Calculated properties

HfPt4Zn3 (I4/mmm); r2SCAN; net magnetic moment μ 0.00 μB/atom
Co13Pt3 (P-6m2), (10-10) face; r2SCAN; surface formation energy 2.13 J/m2
SrRu3O9 (P21/m); r2SCAN; ΔE_f -1.38 eV/atom
FeGeSbO6 (P-31c); r²SCAN+U; site magnetic moment (max.) 4.10 μ_B; μ_0M_s 0.00 T; energy advantage of parallel spin alignment over the best alternative arrangement -20 meV per magnetic atom
NaYTe2 (R-3m); r²SCAN+rVV10; density 4.87 g cm⁻³; E_compound − E_competing phases -111 meV/atom; cohesive energy 4.19 eV/atom
Ti4VGa3 (I4/mmm); r2SCAN; density 6.12 g cm⁻³; E_compound − E_competing phases 59 meV/atom; cohesive energy 4.42 eV/atom; DOS at E_F 0.28 per eV per atom
SrCa3Ti8F40 (Cm); PBE0; density 2.67 g cm⁻³; E_compound − E_competing phases 21 meV/atom
bilayer Ruddlesden–Popper La3Ni2O7 (Cmcm), (100) face; r2SCAN; surface formation energy 0.99 J/m2
BeGeN2 (Pna21); HSE06; volume per atom 9.1 Å³/atom
Pd13B2 (P-1), (-132) face; r2SCAN; surface formation energy 1.80 J/m2
Pa3Ni4Si4 (Immm); r2SCAN; density 9.63 g cm⁻³; E_compound − E_competing phases -11 meV/atom; cohesive energy 5.89 eV/atom; DOS at E_F 0.76 per eV per atom
Li2CaAu3 (P63/mmc), (20-21) face; r2SCAN; surface formation energy 0.79 J/m2